{"formula": "gas-phase dissociative electron attachment e⁻ + c-C5H10 → C5H9 (SMILES [CH]1CCCC1) + H⁻", "case": "parent molecule: cyclopentane", "xc": "B2GP-PLYP-D3(BJ)//ωB97X-D3(BJ)", "remark": "not checked against measurements", "reaction threshold energy from thermochemistry at 0 K [eV]": 3.47}
{"formula": "monoclinic hafnia", "sg": "P21/c", "case": "B interstitial, overall spin moment 1 μB when the defect charge is -2, 0 μB when it is -3, metastable arrangement when it is -3", "xc": "HSE06", "remark": "one charge is never the lowest (negative U); such values missed their lab check", "lattice relaxation energy in charge state -2, starting from the relaxed structure of charge state -3 [eV]": 1.04, "Huang–Rhys factor for lattice relaxation after the charge-state change -3 → -2, evaluated in charge state -2": 31, "effective phonon frequency ħΩ for charge state -2 in the -2/-3 configuration coordinate diagram [meV]": 27, "lattice relaxation energy in charge state -3, starting from the relaxed structure of charge state -2 [eV]": 1.00, "Huang–Rhys factor for lattice relaxation after the charge-state change -2 → -3, evaluated in charge state -3": 30, "effective phonon frequency ħΩ for charge state -3 in the -2/-3 configuration coordinate diagram [meV]": 27}
{"formula": "elementary step star-C4(ads) → CCC(ads) + C(ads) on Mo(110)", "case": "star-C4: three bare carbon atoms around a fourth", "xc": "r²SCAN+rVV10//rev-vdW-DF2", "remark": "the same calculation in rev-vdW-DF2 missed its lab check", "forward barrier E_a,fwd, referenced to the adsorbed reactant [eV]": 0.27}
{"formula": "amorphous mixed oxide of indium, gallium and zinc in the atomic proportions 2:2:1", "case": "O atom (bonded to 2 In and 1 Ga at 1.89 to 2.12 Å), melt-quench model no. 6, without defects", "xc": "LAK on r²SCAN geometries", "remark": "such values missed their lab check; a learned potential made the glass", "NQCC C_Q for ¹⁷O [MHz]": 5.24}